Calculations on substitutional As on the Ge site (site 1 of 3) in BaGe5 in Imma, No. 74 (with 10% arsenic) with DFT-PBEsol yield a D(E) averaged from about 0.4 eV below to about 0.4 eV above E_F of 0.324 states/eV per atom. Calculations on LuO3Sc in C2/m, No. 12 with MACE-MPA-0 (machine-learned potential) yield a ΔE_f of -3.68 eV per atom. Calculations on P substituting for O (next to 2 Ru and 1 W) in WRuO4 in P-421m (1 in 16) with DFT-PBEsol yield a substitution energy E_sub of 3.97 eV. Calculations on bulk Janus 3R-MoSSe with PBE+D3(BJ) yield an a of 3.217 angstrom and a unit-cell edge length c of 18.46 angstrom.